Calculated properties

Compound  Space group  Case  Theory  Remark  Result
TaNb3As2Sb2  Cm  -  MACE-MPA-0 (machine-learned potential)  without LO-TO splitting  highest optical phonon frequency at Γ 252 cm^-1
Pt2PdTe3  Cmc21  +1% (001) biaxial strain  PET-OMat-S (machine-learned potential)  -  E_strained − E_unstrained 1.808 meV per atom; average in-plane stress (tensile positive) 1.288 GPa